Simulation summary

At the PBEsol on HSE06 geometries level, F_O–V_O in hexagonal La₂O₃ [P-3m1, no. 164] (charge -3, spin 1, on the O site with 6 La at a mean 2.73 Å and the O site with 4 La at a mean 2.39 Å, about C1 symmetry, nucleus: La with 6 O at 2.31 to 2.72 Å and 1 F at 2.95 Å, 3.83 Å from the atom with the most spin) (remark: the ground state is unsure) shows an integrated spin magnetization in the atom's Voronoi volume of 0.144 electrons.
At the RPBE//rev-vdW-DF2 level, Ru(CO)2 adsorbed on Ru(0001) precovered with 11.8 O per nm² (1.02 nm² cell) (remark: the same calculation in rev-vdW-DF2 missed its lab check on clean surfaces; a ligand is bound by another atom than usual) shows a weakening of adsorption relative to the clean surface (positive if weaker) of 0.98 eV.
At the HSE06 level, tetragonal (P42/nmc) HfO2 with La on 12.5% of the cation sites and compensating vacancies on 3.12% of the O sites, with the dopants filling adjacent cation planes in turn, normal to the polar phase's b axis (stress-free, Hf28La4O62 cell) (remark: not checked against measurements; the tetragonal cell is distorted, and is tetragonal only on average) shows a calculated VBM–CBM gap (counting any defect levels) of 5.48 eV.
According to HSE06, Ag migration by the interstitial mechanism in wurtzite BeO [P63mc] (path: the lowest for long-range travel within one plane, charge 0) (remark: a rival form or path lies close; not checked against measurements) has a volume of migration, defined as +∂Em/∂p of 3.4 Å^3.
According to RPBE//rev-vdW-DF2, the reaction Ir(CH2CHCH2)(CO)3* → Ir(CH2CHCH)(CO)3* + H* on Ir(111) precovered with 5.6 NH per nm² (1.61 nm² cell) (remark: the layer has a lower arrangement that the search missed; the barrier may be far too high, as the path may not begin at the reactant's lowest pose; the layer rearranges into a higher form than its reference, and a lower one may exist; the search may have missed a lower arrangement of the layer) has an apparent activation barrier, referenced to the gas-phase reactant of 0.52 eV.
At the r2SCAN level, an In atom (bonded to 5 O; 3.33 Å from the defect) at an O vacancy (charge 0; the missing O was bonded to 1 In and 2 Ga; nearest metals In at 1.3 Å, Ga at 1.8 Å, Ga at 2.4 Å, In at 3.3 Å and Zn at 3.5 Å) in non-crystalline In–Ga–Zn oxide with [In]:[Ga]:[Zn] = 2:3:1 (remark: not checked against measurements; a learned potential made the glass; with the core hole its sign may differ) shows an initial-state indium 1s core-electron binding energy minus its mean value in the film without defects of 0.11 eV and an In 1s binding energy shift in the initial-state approximation, relative to the same atom without the defect of 0.09 eV.
At the PBEsol level, the band of the antisymmetric Si-C stretch of C bonded to four Si (mixed with the rock of SiH3 bonded to C; one mode per cell) at the reacting site after the step SiH4(g) → SiH3* + H* (at the two atoms of one dimer (bare Si and bare C)) on clean (2 × 1) Si(001) surface (2.4 nm² supercell) (remark: another conformer than in r2SCAN+rVV10; the product may have lower forms) shows a harmonic frequency ω of 698 1/cm.
According to r2SCAN, an O atom (bonded to 3 In; 2.88 Å from the defect) at an O vacancy holding two H (charge 0; as two H on metals; the missing O was bonded to 3 In and 1 Ga; nearest metals In at 1.9 Å, In at 2.1 Å, Ga at 2.4 Å, In at 2.5 Å and In at 3.9 Å) in amorphous In-Ga oxide (In:Ga = 1:1) (remark: not checked against measurements; a learned potential made the glass; with the core hole its sign may differ) has an initial-state oxygen 1s core-electron binding energy minus its mean value in the film without defects of 0.00 eV and an O 1s binding energy shift in the initial-state approximation, relative to the same atom without the defect of -0.18 eV.
According to r2SCAN, an O atom (bonded to 3 In and 1 Ga at 1.93 to 2.33 Å) in amorphous In-Ga oxide (In:Ga = 1:2) (defect-free, quenched sample 8) (remark: such values missed their lab check; a learned potential made the glass) has a C_Q (e²qQ/h) of ¹⁷O of 2.39 MHz and an electric field gradient asymmetry parameter of 0.49.
At the RPBE//rev-vdW-DF2 level, the reaction NH3* + Br* → NH2* + HBr* on Mo(321) precovered with 6.3 Br per nm² (1.11 nm² cell) (remark: the layer rearranges into a higher form than its reference, and a lower one may exist) shows an Ea relative to separately adsorbed reactants of 1.73 eV.
According to r²SCAN + T-matrix and Boltzmann transport, a C_N center in AlN (q = +5, C relaxed off-site to a vacancy–interstitial-like geometry, no electron–phonon scattering, defect density 1e20 cm⁻³) (remark: this method missed its lab check on dopants that give free carriers; the defect's scattering is probably a little low) has a mean phonon-defect scattering rate at 2 THz (force-constant perturbation only) of 2.8 ns⁻¹, a mean phonon-defect scattering rate at 3 THz (force-constant perturbation only) of 17 ns⁻¹, a mean phonon-defect scattering rate at 4 THz (force-constant perturbation only) of 75 ns⁻¹, a mean phonon-defect scattering rate at 6 THz (force-constant perturbation only) of 400 ns⁻¹, a mean phonon-defect scattering rate at 8 THz (force-constant perturbation only) of 300 ns⁻¹ and a mean phonon-defect scattering rate at 12 THz (force-constant perturbation only) of 270 ns⁻¹.
At the optB88-vdW//rev-vdW-DF2 level, atomic F adsorbed on Al/Rh-terminated RhAl(110) precovered with 9.9 F per nm² (1.01 nm² surface supercell) (remark: the same calculation in rev-vdW-DF2 missed its lab check on clean surfaces; the surface itself rearranges; the layer rearranges into a lower form than its reference; the layer has a lower arrangement that the search missed; the search may have missed a lower arrangement of the layer; may include a further rebuilding of the surface) shows a binding energy to the surface (negative if bound) of -5.09 eV and a weakening of adsorption relative to the clean surface (positive if weaker) of -0.33 eV.